With LAK on r2SCAN geometries, we obtain for a Ga atom (bonded to 4 O; to 5 O without the defect; 2.44 Å from the defect) at an O vacancy holding two H (charge 0; as two H on metals; the missing O was bonded to 3 Ga; nearest metals Ga at 1.9 Å, Ga at 2.1 Å, Ga at 2.6 Å, Ga at 3.0 Å and Ga at 3.4 Å) in amorphous Ga-Zn-O with Ga:Zn = 5:1 (remark: such values missed their lab check; a learned potential made the glass) a quadrupole coupling C_Q of ⁷¹Ga of -20.8 MHz.